Crystal, Space group, Theory, Result
Ag₅Au₆In, "Immm, No. 71", r2SCAN, unscreened plasma energy of free electrons 8.11 eV; least unscreened plasma energy over polarisations 7.91 eV; plasmonic quality −ε1/ε2 at 633 nm 3.3; sunlight absorbed by an opaque piece 17 %; daylight through a 10 nm film 49 %; width of hyperbolic range 0.00 eV
Sr₂Cu₄ZnSi₃, "P4̄m2, No. 115", r2SCAN, unscreened plasma energy of free electrons 4.98 eV; least unscreened plasma energy over polarisations 4.47 eV; lowest plasmon 13.86 eV; plasmonic quality −ε1/ε2 at 633 nm 0.54; sunlight absorbed by an opaque piece 37 %; daylight through a 10 nm film 37 %